SiO2(101) (α-cristobalite, 4.9 single silanols/nm²), band of the bend of OH bonded to B (mixed with the B-O stretch of OH bonded to B; the lower in wavenumber of 2 such; one mode per cell) at the reacting site before the step B-O-H* + HfCl4 → B-O-HfCl3* + HCl (earlier: BCl3 binds at O-H and loses Cl as HCl, then H2O replaces the grafted group's Cl with OH, releasing HCl (twice)), 1.6 nm² surface cell | DFT (PBEsol) (remark: such values missed their lab check in r2SCAN+rVV10) | harm. freq. 1025 1/cm